Simulation summary

| Formula | Case | Functional | Remark | Stable charge with the Fermi level at the VBM of GaAs [e] | Stable charge with the Fermi level at the CBM of GaAs [e] |
|---|---|---|---|---|---|
| As vacancy near the pseudomorphic Al0.25Ga0.75As/GaAs(001) interface | 2.1 Å into the Al0.25Ga0.75As from interface 1, at a site bonded to 1 Al + 3 Ga | TASK | one site in one model; shallow levels aren't counted | 1 | -3 |